Simulation summary

| crystal | symmetry | case | theory | result |
|---|---|---|---|---|
| H<sub>2</sub>MnO<sub>2</sub> | C2/m | +2% uniaxial strain parallel to [100] | rev-vdW-DF2 | computed band gap 0.80 eV |
| ordered Sn<sub>0.5</sub>Ge<sub>0.5</sub>S<sub>1.5</sub>Se<sub>0.5</sub> | Ima2 | - | GGA-PBEsol | volume per atom 22.0 Å3/atom |